Calculated properties

[r2SCAN+rVV10] Ba2MgIn2P4 (C2/m): E(VB) − E(VB−1) = 1.12 eV
[r²SCAN] dipotassium zinc diphosphate (P42/mnm, tetragonal): E(VB) − E(VB−1) = 0.00 eV
[r²SCAN] Li2TaNbO6 (R3): E(VB) − E(VB−1) = 0.00 eV
[r2SCAN+rVV10] indium(II) sulfide (P63/mmc, hexagonal): E(VB) − E(VB−1) = 1.03 eV
[r2SCAN+rVV10] KSrTbBr6 (P-31c, trigonal): E(VB) − E(VB−1) = 0.00 eV
[r²SCAN] Na6Po2O (P-3m1, trigonal): E(VB) − E(VB−1) = 0.32 eV
[r²SCAN] Ba3ZnGe2O8 (P-3m1, trigonal): E(VB) − E(VB−1) = 0.00 eV
[r2SCAN+rVV10] TlLaBr (P-3m1, trigonal): E(VB) − E(VB−1) = 0.20 eV